DFT results

Calculations on the (001) surface of Mg5In6Al (Immm) (13.6 Å film) with PET-OMAD-S (machine-learned potential) yield a γ<sub>surf</sub> of 0.6 J/m^2.

With BEEF-vdW, we obtain for the (11-20) facet of intermetallic Ru<sub>2</sub>PtAg (R3m) (8.1 Å film) a N(E) within ~0.2 eV of E<sub>F</sub> of 1.116 states/eV per atom.

With r2SCAN meta-GGA, we obtain for B substituting for O (6-fold site) in BaNb4O6 (P4/mmm) (1 in 24) a N(E) within ~0.4 eV of E<sub>F</sub> of 0.234 states/eV per atom.

With HISS, we obtain for intermetallic TaMoCo<sub>5</sub>Al (Amm2) (remark: doubtful: the cell may not be fully relaxed) an average volume per atom of 12 Å³/atom.

Calculations on the (001) facet of Y<sub>2</sub>AgSe (yttrium silver selenide) (Cmcm) (4.1 Å film) with DFT-LDA (remark: doubtful: it includes the strain energy of another functional's geometry) yield a γ<sub>surf</sub> of 1.3 J/m^2.

With r2SCAN+D3(BJ), we obtain for TaW<sub>3</sub>Se<sub>7</sub>Te (P3m1) a lattice parameter a of 3.357 Å and a c lattice constant of 26.37 Å.

Calculations on Rb at the Sr position (Rb<sub>Sr</sub>) (6-fold site) in Sr<sub>2</sub>MoO<sub>5</sub> (strontium molybdenum oxide) (C2/m) (1 in 8) with DFT (PBEsol) yield a net spin magnetic moment per cell of 1 μ_B and a largest on-site spin moment of 0.383 μ_B.

Calculations on Al<sub>7</sub>P<sub>4</sub>As<sub>3</sub> (R3) with PET-MAD-S 1.6 (machine-learned potential) yield a bulk modulus B of 74 GPa.